tetragonal CsZn4P3 [P4/mmm, tetragonal] by r²SCAN → vibrational Helmholtz energy A_vib at 50 K 29 meV atom⁻¹, vibrational Helmholtz energy A_vib at 100 K 24 meV atom⁻¹, vibrational Helmholtz energy A_vib at 200 K 2 meV atom⁻¹, vibrational Helmholtz energy A_vib at 298 K -31 meV atom⁻¹, vibrational Helmholtz energy A_vib at 600 K -176 meV atom⁻¹, vibrational Helmholtz energy A_vib at 1000 K -426 meV atom⁻¹
AlB2-type CrB2 by r²SCAN → vibrational Helmholtz energy A_vib at 50 K 96 meV atom⁻¹, vibrational Helmholtz energy A_vib at 100 K 96 meV atom⁻¹, vibrational Helmholtz energy A_vib at 200 K 92 meV atom⁻¹, vibrational Helmholtz energy A_vib at 298 K 83 meV atom⁻¹, vibrational Helmholtz energy A_vib at 600 K 24 meV atom⁻¹, vibrational Helmholtz energy A_vib at 1000 K -105 meV atom⁻¹
YWO4 [C2] by r2SCAN+U → vibrational Helmholtz energy A_vib at 50 K 67 meV atom⁻¹, vibrational Helmholtz energy A_vib at 100 K 65 meV atom⁻¹, vibrational Helmholtz energy A_vib at 200 K 56 meV atom⁻¹, vibrational Helmholtz energy A_vib at 298 K 40 meV atom⁻¹, vibrational Helmholtz energy A_vib at 600 K -47 meV atom⁻¹, vibrational Helmholtz energy A_vib at 1000 K -217 meV atom⁻¹
orthorhombic CuRhGeS4 [Imma, orthorhombic] by r²SCAN → vibrational Helmholtz energy A_vib at 50 K 45 meV atom⁻¹, vibrational Helmholtz energy A_vib at 100 K 43 meV atom⁻¹, vibrational Helmholtz energy A_vib at 200 K 31 meV atom⁻¹, vibrational Helmholtz energy A_vib at 298 K 10 meV atom⁻¹, vibrational Helmholtz energy A_vib at 600 K -96 meV atom⁻¹, vibrational Helmholtz energy A_vib at 1000 K -295 meV atom⁻¹
monoclinic Li2C2O4 [P21/c, monoclinic] by r²SCAN → vibrational Helmholtz energy A_vib at 50 K 109 meV atom⁻¹, vibrational Helmholtz energy A_vib at 100 K 108 meV atom⁻¹, vibrational Helmholtz energy A_vib at 200 K 101 meV atom⁻¹, vibrational Helmholtz energy A_vib at 298 K 88 meV atom⁻¹, vibrational Helmholtz energy A_vib at 600 K 18 meV atom⁻¹, vibrational Helmholtz energy A_vib at 1000 K -122 meV atom⁻¹
LiCoC4O4 [P-43m] by r²SCAN → vibrational Helmholtz energy A_vib at 50 K 99 meV atom⁻¹, vibrational Helmholtz energy A_vib at 100 K 94 meV atom⁻¹, vibrational Helmholtz energy A_vib at 200 K 78 meV atom⁻¹, vibrational Helmholtz energy A_vib at 298 K 56 meV atom⁻¹, vibrational Helmholtz energy A_vib at 600 K -45 meV atom⁻¹, vibrational Helmholtz energy A_vib at 1000 K -229 meV atom⁻¹
CaMg2S3 [P-3m1] by r²SCAN → vibrational Helmholtz energy A_vib at 50 K 40 meV atom⁻¹, vibrational Helmholtz energy A_vib at 100 K 38 meV atom⁻¹, vibrational Helmholtz energy A_vib at 200 K 26 meV atom⁻¹, vibrational Helmholtz energy A_vib at 298 K 3 meV atom⁻¹, vibrational Helmholtz energy A_vib at 600 K -107 meV atom⁻¹, vibrational Helmholtz energy A_vib at 1000 K -313 meV atom⁻¹
rhombohedral BaAl2Sb2O7 [R32, rhombohedral] by r²SCAN → vibrational Helmholtz energy A_vib at 50 K 69 meV atom⁻¹, vibrational Helmholtz energy A_vib at 100 K 66 meV atom⁻¹, vibrational Helmholtz energy A_vib at 200 K 54 meV atom⁻¹, vibrational Helmholtz energy A_vib at 298 K 34 meV atom⁻¹, vibrational Helmholtz energy A_vib at 600 K -61 meV atom⁻¹, vibrational Helmholtz energy A_vib at 1000 K -242 meV atom⁻¹
tau-Ta2Ni21B6 by r²SCAN → vibrational Helmholtz energy A_vib at 50 K 51 meV atom⁻¹, vibrational Helmholtz energy A_vib at 100 K 49 meV atom⁻¹, vibrational Helmholtz energy A_vib at 200 K 38 meV atom⁻¹, vibrational Helmholtz energy A_vib at 298 K 17 meV atom⁻¹, vibrational Helmholtz energy A_vib at 600 K -84 meV atom⁻¹, vibrational Helmholtz energy A_vib at 1000 K -275 meV atom⁻¹
trigonal Sr5Nb4O15 [P-3c1, trigonal] by r²SCAN → vibrational Helmholtz energy A_vib at 50 K 60 meV atom⁻¹, vibrational Helmholtz energy A_vib at 100 K 58 meV atom⁻¹, vibrational Helmholtz energy A_vib at 200 K 47 meV atom⁻¹, vibrational Helmholtz energy A_vib at 298 K 27 meV atom⁻¹, vibrational Helmholtz energy A_vib at 600 K -69 meV atom⁻¹, vibrational Helmholtz energy A_vib at 1000 K -253 meV atom⁻¹
Ca4YO(BO3)3 [Cm] by r²SCAN → vibrational Helmholtz energy A_vib at 50 K 87 meV atom⁻¹, vibrational Helmholtz energy A_vib at 100 K 85 meV atom⁻¹, vibrational Helmholtz energy A_vib at 200 K 77 meV atom⁻¹, vibrational Helmholtz energy A_vib at 298 K 62 meV atom⁻¹, vibrational Helmholtz energy A_vib at 600 K -16 meV atom⁻¹, vibrational Helmholtz energy A_vib at 1000 K -171 meV atom⁻¹
monoclinic Co2(TeO3)Cl2 [P21/m, monoclinic] by r2SCAN+U+rVV10 → vibrational Helmholtz energy A_vib at 50 K 51 meV atom⁻¹, vibrational Helmholtz energy A_vib at 100 K 48 meV atom⁻¹, vibrational Helmholtz energy A_vib at 200 K 35 meV atom⁻¹, vibrational Helmholtz energy A_vib at 298 K 12 meV atom⁻¹, vibrational Helmholtz energy A_vib at 600 K -96 meV atom⁻¹, vibrational Helmholtz energy A_vib at 1000 K -297 meV atom⁻¹
orthorhombic MgVO(AsO4) [P212121, orthorhombic] by r²SCAN → vibrational Helmholtz energy A_vib at 50 K 75 meV atom⁻¹, vibrational Helmholtz energy A_vib at 100 K 74 meV atom⁻¹, vibrational Helmholtz energy A_vib at 200 K 66 meV atom⁻¹, vibrational Helmholtz energy A_vib at 298 K 51 meV atom⁻¹, vibrational Helmholtz energy A_vib at 600 K -30 meV atom⁻¹, vibrational Helmholtz energy A_vib at 1000 K -190 meV atom⁻¹
tetragonal GeMoO4 [I41md, tetragonal] by r2SCAN+U → vibrational Helmholtz energy A_vib at 50 K 76 meV atom⁻¹, vibrational Helmholtz energy A_vib at 100 K 75 meV atom⁻¹, vibrational Helmholtz energy A_vib at 200 K 69 meV atom⁻¹, vibrational Helmholtz energy A_vib at 298 K 57 meV atom⁻¹, vibrational Helmholtz energy A_vib at 600 K -16 meV atom⁻¹, vibrational Helmholtz energy A_vib at 1000 K -166 meV atom⁻¹
monoclinic BaLa(BO3)2 [C2/c, monoclinic] by r²SCAN → vibrational Helmholtz energy A_vib at 50 K 79 meV atom⁻¹, vibrational Helmholtz energy A_vib at 100 K 76 meV atom⁻¹, vibrational Helmholtz energy A_vib at 200 K 63 meV atom⁻¹, vibrational Helmholtz energy A_vib at 298 K 42 meV atom⁻¹, vibrational Helmholtz energy A_vib at 600 K -55 meV atom⁻¹, vibrational Helmholtz energy A_vib at 1000 K -236 meV atom⁻¹
ZnBeSe2 [Pmn21] by r²SCAN → vibrational Helmholtz energy A_vib at 50 K 42 meV atom⁻¹, vibrational Helmholtz energy A_vib at 100 K 39 meV atom⁻¹, vibrational Helmholtz energy A_vib at 200 K 24 meV atom⁻¹, vibrational Helmholtz energy A_vib at 298 K -2 meV atom⁻¹, vibrational Helmholtz energy A_vib at 600 K -120 meV atom⁻¹, vibrational Helmholtz energy A_vib at 1000 K -335 meV atom⁻¹
BaMg2Si2 [I4/mmm] by r²SCAN → vibrational Helmholtz energy A_vib at 50 K 36 meV atom⁻¹, vibrational Helmholtz energy A_vib at 100 K 33 meV atom⁻¹, vibrational Helmholtz energy A_vib at 200 K 17 meV atom⁻¹, vibrational Helmholtz energy A_vib at 298 K -9 meV atom⁻¹, vibrational Helmholtz energy A_vib at 600 K -131 meV atom⁻¹, vibrational Helmholtz energy A_vib at 1000 K -352 meV atom⁻¹
olivine MgNiSiO4 by r2SCAN+U → vibrational Helmholtz energy A_vib at 50 K 84 meV atom⁻¹, vibrational Helmholtz energy A_vib at 100 K 84 meV atom⁻¹, vibrational Helmholtz energy A_vib at 200 K 78 meV atom⁻¹, vibrational Helmholtz energy A_vib at 298 K 66 meV atom⁻¹, vibrational Helmholtz energy A_vib at 600 K -2 meV atom⁻¹, vibrational Helmholtz energy A_vib at 1000 K -146 meV atom⁻¹
orthorhombic CoNiSi [Pnma, orthorhombic] by r²SCAN → vibrational Helmholtz energy A_vib at 50 K 46 meV atom⁻¹, vibrational Helmholtz energy A_vib at 100 K 45 meV atom⁻¹, vibrational Helmholtz energy A_vib at 200 K 34 meV atom⁻¹, vibrational Helmholtz energy A_vib at 298 K 13 meV atom⁻¹, vibrational Helmholtz energy A_vib at 600 K -90 meV atom⁻¹, vibrational Helmholtz energy A_vib at 1000 K -284 meV atom⁻¹
alpha-NaFeO2-type KBiSe2 by r2SCAN+rVV10 → vibrational Helmholtz energy A_vib at 50 K 18 meV atom⁻¹, vibrational Helmholtz energy A_vib at 100 K 11 meV atom⁻¹, vibrational Helmholtz energy A_vib at 200 K -17 meV atom⁻¹, vibrational Helmholtz energy A_vib at 298 K -57 meV atom⁻¹, vibrational Helmholtz energy A_vib at 600 K -226 meV atom⁻¹, vibrational Helmholtz energy A_vib at 1000 K -508 meV atom⁻¹
triclinic NbP2S6 [P1, triclinic] by r2SCAN+rVV10 → vibrational Helmholtz energy A_vib at 50 K 50 meV atom⁻¹, vibrational Helmholtz energy A_vib at 100 K 47 meV atom⁻¹, vibrational Helmholtz energy A_vib at 200 K 34 meV atom⁻¹, vibrational Helmholtz energy A_vib at 298 K 11 meV atom⁻¹, vibrational Helmholtz energy A_vib at 600 K -97 meV atom⁻¹, vibrational Helmholtz energy A_vib at 1000 K -297 meV atom⁻¹
hexagonal Cs3W2Cl9 [P63/mmc, hexagonal] by r2SCAN+U+rVV10 → vibrational Helmholtz energy A_vib at 50 K 25 meV atom⁻¹, vibrational Helmholtz energy A_vib at 100 K 19 meV atom⁻¹, vibrational Helmholtz energy A_vib at 200 K -7 meV atom⁻¹, vibrational Helmholtz energy A_vib at 298 K -43 meV atom⁻¹, vibrational Helmholtz energy A_vib at 600 K -199 meV atom⁻¹, vibrational Helmholtz energy A_vib at 1000 K -465 meV atom⁻¹
K3Cu(CN)4 [R3c] by r²SCAN → vibrational Helmholtz energy A_vib at 50 K 76 meV atom⁻¹, vibrational Helmholtz energy A_vib at 100 K 73 meV atom⁻¹, vibrational Helmholtz energy A_vib at 200 K 56 meV atom⁻¹, vibrational Helmholtz energy A_vib at 298 K 30 meV atom⁻¹, vibrational Helmholtz energy A_vib at 600 K -86 meV atom⁻¹, vibrational Helmholtz energy A_vib at 1000 K -293 meV atom⁻¹
monoclinic ThSe3 [P21/m, monoclinic] by r2SCAN+rVV10 → vibrational Helmholtz energy A_vib at 50 K 23 meV atom⁻¹, vibrational Helmholtz energy A_vib at 100 K 17 meV atom⁻¹, vibrational Helmholtz energy A_vib at 200 K -9 meV atom⁻¹, vibrational Helmholtz energy A_vib at 298 K -46 meV atom⁻¹, vibrational Helmholtz energy A_vib at 600 K -203 meV atom⁻¹, vibrational Helmholtz energy A_vib at 1000 K -471 meV atom⁻¹